With r²SCAN, we obtain for Hf2WMoN4 in C2/m, monoclinic (at 4.5 GPa) an a of 12.63 Å, a lattice parameter b of 2.926 Å, a length of lattice vector c of 5.070 Å, a ρ_calc of 13.41 g/cm^3, a ⟨dNN⟩ of 2.207 Å and a minimum distance from Hf to its nearest neighbors of 2.235 Å.

As measured, unstrained BaZrSi3O9 (benitoite structure, P-6c2) has a = 6.755, c = 9.98 Å (X-ray powder diffraction) and a density of 3.85 g/cm³ (X-ray density, X-ray powder diffraction). Calculations on bazirite (barium zirconium silicate) (-4.5% biaxial strain in the (0001) plane) with PBE yield an a of 6.539 Å, a length of lattice vector c of 10.54 Å, a ρ_calc of 3.886 g/cm^3, a ⟨dNN⟩ of 1.736 Å, a minimum distance from O to its nearest neighbors of 1.623 Å and a distance from O to its farthest first-shell neighbor of 1.643 Å.

With PBEsol, we obtain for ordered Mg0.2Cd0.8Se in I-4m2, tetragonal (+2% uniaxial strain along [110]) an a of 4.320 Å, a length of lattice vector c of 29.90 Å, a ρ_calc of 5.174 g/cm^3, a ⟨dNN⟩ of 2.620 Å, a minimum distance from Cd to its nearest neighbors of 2.639 Å and a distance from Cd to its farthest first-shell neighbor of 2.642 Å.

With PBE+U, we obtain for V3Mn3Tl4O12 in F222, orthorhombic an a of 6.510 Å, a lattice parameter b of 9.847 Å and a length of lattice vector c of 19.22 Å.